{"compound": "adsorbate-free W(110) against non-crystalline Si₃N₄ with 4.3 NH₂ and 4.3 NH per square nanometre", "system": "initial uptake of Mo(CO)6 after the inhibitor iodoethane (100 Pa; a layer with a one-molecule gap in each cell wherever it stays), precursor pressure at the surface 10 Pa", "method": "transition-state theory on optB88-vdW//r2SCAN+rVV10 (no better than guessing on published processes)", "remark": "r2SCAN+rVV10 missed its lab check on sticking probabilities; first steps on ideal surfaces, not a film's selectivity; one patch of a glass that a learned potential made; the slab has a lower form; this approach missed its lab check on selectivity; uptake on W(110) may be too high", "log10 of the W(110)/Si₃N₄ uptake rate ratio at 150 °C": 10.4, "log10 of the W(110)/Si₃N₄ uptake rate ratio at 250 °C": 9.2, "log10 of the W(110)/Si₃N₄ uptake rate ratio at 350 °C": 8.4}